Computed values

compound, case, theory, remark, (+1/0) charge transition level above the VBM of monolayer MoS2 [eV]
O vacancy near the interface of amorphous Al2O3 on monolayer MoS2, "3-coordinated site (all Al) in amorphous Al2O3, 1.5 Å away from interface 1", r2SCAN+rVV10, one site in one model; one charge is only metastable; a charge may be bound only by the small cell; the same calculation in HSE06 missed its lab check, 1.94